| Crystal | Symmetry | Case | Functional | Remark | Result |
|---|---|---|---|---|---|
| TaN | P-62m, no. 189 | vacancy-mediated osmium diffusion, Ta sublattice, paired with V_Ta, rich limits at the elemental references or the onset of spontaneous vacancy formation, other compounds not considered | r2SCAN | this method missed its lab check; may not be converged with the cell's size; diffusion in real samples may be far faster | activation energy for diffusion including vacancy formation in the tantalum-rich limit 6.12 eV; activation energy for diffusion including vacancy formation in the nitrogen-rich limit 3.42 eV |
| hexagonal GaN | - | tin-vacancy pair (Sn_Ga–V_N), charge +1, spin 1/2, about C1 symmetry, nucleus: Ga with 4 N at 1.93 to 1.95 Å, 3.13 Å from the atom with the most spin | DD-PBE0 on HSE06 geometries | the isotropic part lacks core polarization | Fermi contact term for ⁶⁹Ga 53.5 MHz; Ga-69 dipolar hyperfine constant A_dip (A∥ = A_iso + 2A_dip) 2.70 MHz |
| BN | F-43m | Mn on B's site, net spin 3 μB at charge +1 and 4 μB at charge 0, in a metastable form at charge +1 | DD-r2SCAN | the carrier changes its orbital on the way; from an extrapolated curve; such barriers missed their lab check, and real ones can be far lower | classical barrier for hole capture at charge state 0 (configuration-coordinate diagram) 0.83 eV |
| slab of Pca2_1 Hf0.5Zr0.5O2(001) in contact on both sides with the Si face of short-circuited CoSi2(001) electrodes | - | 8 cation planes thick, ordered alloy, fluorite-type CoSi2 strained to fit the film, abrupt single-domain model, polarization counted from cubic fluorite, with 1/2 O removed and 1/2 F added for each outermost cation at its top interface, polarized away from the top interface | PBEsol on r2SCAN+rVV10 geometries | the same calculation in HSE06 missed its lab check; the electrode is strained by up to 5.1% | n-type Schottky barrier with polarisation pointing away from the interface 0.96 eV; electron barrier height for polarization directed toward the interface 1.28 eV; E_F − E_V at the interface that the polarisation points away from 3.07 eV; hole Schottky barrier height with polarization pointing toward the interface 2.75 eV |
| reaction Ru(acac)2(CO)2* → Ru(CH3C(O)CHC(CH2)O)(acac)(CO)2* + H* on Ru(10-15) precovered with 1.2 acac per nm² | - | 1.69 nm² cell, acac: acetylacetonate | optB88-vdW//rev-vdW-DF2 | the same calculation in rev-vdW-DF2 missed its lab check on clean surfaces' barriers | activation barrier relative to the adsorbed reactant 0.30 eV |
| Si-O bond breaking by H2O in the water-solvated SiF3-OSi(OH)3 cluster model of SiO2 | - | no additional explicit waters, 1 M etchant, associative pathway | ωB97M-V/SMD//B3LYP-D4 | this method missed its lab check | electronic part (gas phase) of the Gibbs activation barrier at 25 °C 99.3 kJ/mol; implicit solvation term in ΔG‡ (25 °C) -11.0 kJ/mol; ΔZPVE term in ΔG‡ (25 °C) -0.7 kJ/mol; thermal enthalpy contribution to ΔG‡ at 25 °C -3.7 kJ/mol; entropic contribution (−TΔS‡) to the Gibbs free energy of activation at 25 °C 31.5 kJ/mol |
| formation of CH3C(CH3)OH* and H* from CH3CH(CH3)OH* on the Rh(111) slab with EtCp preadsorbed at a surface density of 1.9 nm⁻² | - | surface cell area 1.57 nm² | RPBE//rev-vdW-DF2 | any barrier to entering the layer is left out | E_TS − E(gas-phase reactant) 0.99 eV |
| (100) germanium with a 2×1 dimer reconstruction and every dimer atom singly Cl-terminated | - | etch step (*Ge)2GeCl2 + H2O(g) → (*Ge)GeCl2(OH) + *GeH (H2O breaking the Ge-Ge back bond; once the site has reacted with 1 Cl2), 1.28 nm² surface cell | RPBE//r2SCAN+rVV10 | r2SCAN+rVV10 missed its lab check on barriers; a higher saddle may lie on the way; includes the strain of a crowded layer; the saddle covers only a later part of the step | energy barrier from the adsorbed reactants to the transition state 0.44 eV; energy of the transition state with respect to the infinitely separated reactants 0.69 eV; overall E_a (max. rise from any state to a later state) 0.69 eV |
| SiIOH(a) → SiOH(a) + I(a) on the Si-terminated (110) face of Mo5Si3 | - | - | optB88-vdW//rev-vdW-DF2 | the same calculation in rev-vdW-DF2 missed its lab check | activation barrier relative to the adsorbed reactant 0.32 eV |
| single In adatom at a close-packed step on the Ni(100) surface | - | - | transition-state theory on r2SCAN+rVV10 with RPBE's prefactor | this method missed its lab check on barriers | hopping rate per path along the step edge, at its foot, at 25 °C 4.9e+07 s⁻¹; hopping rate per path along the step edge, at its foot, at 100 °C 4e+08 s⁻¹; hopping rate per path along the step edge, at its foot, at 250 °C 4.5e+09 s⁻¹; hopping rate per path along the step edge, at its foot, at 400 °C 1.7e+10 s⁻¹ |
| hydroxylated monoclinic HfO2(-111), with 2.3 terminal OH and 2.3 bridging OH per nm² | - | gain peak (mostly the bend of CH bonded to two C and Hf; the 3rd highest in wavenumber of 4 such) in the infrared difference spectrum (after less before, reacting groups only, field normal to the surface, 20 cm-1 line width) of the step O-H* + HfCp2Cl2 → O-Hf(C5H5)2Cl* + HCl, 1.3 nm² cell | r2SCAN+rVV10 | not checked against measurements; other bonds also changed, which the equation doesn't show; the product may have lower forms | IR intensity gained per cell (single-line equivalent at equal height) 1.0 km/mol |
| tetragonal SrTiO3 | - | rhenium atom occupying a titanium lattice site (Re_Ti), charge +2, spin 1/2, about C1 symmetry, nucleus: Ti with 6 O at 1.89 to 2.01 Å, 3.95 Å from the atom with the most spin | r2SCAN on HSE06 geometries | some of the distortion may be the host's own | net unpaired spin inside the atomic Voronoi polyhedron 0.022 electrons |
| β-Ga2O3 | C2/m, no. 12 | sulfur-hydrogen pair (S_O–H_i), O sublattice position coordinated by 3 Ga atoms, mean separation 1.91 Å, total spin magnetization 1 μB (charge state +2), 0 μB (charge state +1) | HISS | one charge is never the lowest (negative U); the pair isn't bound at some charges | configuration coordinate displacement ΔQ for the +2/+1 transition 2.99 amu^½ Å; maximum displacement of any atom between the q = +2 and q = +1 geometries 0.24 Å |
| a-SiC:H (42 at.% H, Si40C44H60) | - | reaction Si-CH3 + HBr → Si-Br + CH4 of one molecule with one Si-CH3 bond, one low-TS site: 1.87 Å Si–C bond, target Si with 1 H and 3 C nearest neighbours, departing C with 3 H and 1 Si nearest neighbours at angles of 107°, 112° and 114° to the bond | r2SCAN+rVV10 | the glass is a bond-switching model; a higher saddle may lie on the way | ΔZPE‡ relative to the separated gas molecule and glass host 0.04 eV |
| the reaction BOC(CH3)(CHC(CH3)(O))* → acac* + B* on Mo(111) | - | acac: acetylacetonate | harmonic transition-state theory on rev-vdW-DF2 | this method missed its lab check on barriers | log10 k_fwd (s⁻¹) at 200 °C 4.0; log10 k_fwd (s⁻¹) at 300 °C 5.6; log10 k_fwd (s⁻¹) at 400 °C 6.6; log10 of the backward rate constant in site⁻¹ s⁻¹ at 300 °C and unit coverages 3.7 |
| 4H-SiC | P6_3mc, no. 186 | scandium-carbon pair (Sc_Si–C_i), at the k site of Si, total magnetic moment 0 μ_B for q = +3 and 1 μ_B for q = +2 | DD-r2SCAN | the same atoms are lower as another defect; one charge is never the lowest (negative U); an unsure charge correction | configuration coordinate displacement ΔQ for the +3/+2 transition 0.90 amu^½ Å; maximum displacement of any atom between the q = +3 and q = +2 geometries 0.09 Å |
| SiH2I2 adsorbed on Si0.5Ge0.5(100) with OH on the Si and H on the Ge of each dimer, on alternate sides of the row | - | coverage 0.82 per nm², reacted: split into SiH2I (on Ge) and I (on Si), 1 I-Si bond opened | rev-vdW-DF2//r2SCAN+rVV10 | not checked against measurements; one random arrangement of the alloy; other products may be lower | adsorption energy of the reacted state relative to the gas-phase molecule (negative if exothermic) -0.67 eV |
| amorphous In-Zn-O with In:Zn = 1:3 | - | Zn atom (bonded to 4 O; 4.00 Å from the defect) at an O vacancy (charge +2; the missing O was bonded to 2 In and 1 Zn; nearest metals In at 2.4 Å, In at 2.4 Å, Zn at 2.7 Å, Zn at 3.0 Å and Zn at 3.4 Å) | LAK on r2SCAN geometries | such values missed their lab check; a learned potential made the glass | ⁶⁷Zn NMR quadrupolar coupling parameter C_Q 22.4 MHz |
| gas-phase dissociative ionization e⁻ + MoO2(NH2)(iPr-amd) → MoO2(iPr-amd) + NH2⁺ + 2 e⁻ | - | iPr-amd: N,N'-diisopropylacetamidinato | B2GP-PLYP-D3(BJ)//ωB97X-D3(BJ) | not checked against measurements | thermochemical threshold at 0 K 14.02 eV |
| aqueous oxidation of the Si-Si bond of SiF3-SiF3 (a cluster model of silicon) by peracetic acid | - | stepwise oxidation mechanism, 3 additional explicit waters, etchant concentration 1 mol/L | r2SCAN-D4/SMD//B3LYP-D4 | this method missed its lab check; no saddle was found, so a constrained structure stands in for it | free-energy change at 25 °C on going from the separated reactants to the fourth transition state (in which Si–O breaks and H is transferred) -13.2 kJ/mol |
| amorphous oxide with a metal composition of In:Ga:Zn = 2:3:1 | - | O atom (bonded to 1 In and 2 Ga; 3.91 Å from the defect) at interstitial H (charge -1; as a hydroxyl; nearest metals Zn at 2.4 Å, Zn at 2.5 Å, In at 2.6 Å, Ga at 2.9 Å and Ga at 3.3 Å) | LAK on r2SCAN geometries | such values missed their lab check; a learned potential made the glass; metals trap two of the electrons, and in HSE06 such forms are almost never as stable as charge +1; includes a lasting rearrangement of the glass | C_Q(¹⁷O) 5.55 MHz |
| La-doped m-ZrO2 (P21/c), 6.25 cat% La, with 1.56% compensating O vacancies | - | polar-phase (111) in-plane lattice, ε_∥ = 0%, this phase in its lowest-energy epitaxial orientation, single quasirandom Zr30La2O63 supercell | HSE06 on r2SCAN+rVV10 geometries | not checked against measurements; the monoclinic phase is strongly distorted | ΔE relative to the polar Pca2_1 film 66.1 meV per formula unit |
| hafnon (HfSiO4) | - | nitrogen-titanium pair (N_O–Ti_Hf), minimum-energy configuration at every charge state | DD-r2SCAN | the supercell may bias an open shell's anisotropy; not checked against measurements | lowest principal elastic dipole moment at charge 0 (positive sign: defect expands the lattice) -9.5 eV; median of the three elastic dipole tensor eigenvalues for the defect with charge 0 (positive when the crystal tends to expand) -6.6 eV; largest principal value of the elastic dipole tensor in charge state 0 (positive for lattice expansion) -3.5 eV |
| α-cristobalite SiO2(101) with 2.4 OSiMe3 and 2.4 OH per nm² | - | Ti atom (bonded to 4 F, and to O of the surface) of intact adsorbed TiF4, coverage 0.61 per nm² | HSE06 ΔSCF on r2SCAN+rVV10 geometries | not checked against measurements; one of several forms of this termination; less sure, as electrons probably drifted into a level that the hole pulls down; less sure for a transition metal in a compound | Ti 2p3/2 BE shift from Ti with 4 bonded F neighbors in TiF4 vapor -2.44 eV |